Computed values

DFT-r2SCAN run on NaBeBO3 (P-1) finished: E above hull = 31 meV/atom, E_coh per atom = 5.86 eV/atom, mass density = 2.58 g/cm³
r²SCAN+rVV10 run on C4H7ClN2Na2O4S (Imma) finished: B/G ratio = 2.25, longitudinal acoustic velocity = 4.84 km/s, transverse acoustic velocity = 2.56 km/s, average sound velocity = 2.86 km/s, T_Debye = 381 K, minimum phonon thermal conductivity = 1.1 W/m·K
DFT-r2SCAN run on Pd5CuSb (P4/mmm) finished: C11 = 196 GPa, C12 = 114 GPa, C13 = 146 GPa, C33 = 188 GPa, C44 = 73.3 GPa, C66 = 54.0 GPa
r²SCAN+rVV10 run on Rb3Pr2HoTe6 (C2/m) finished: energy separation between the two highest valence bands = 0.00 eV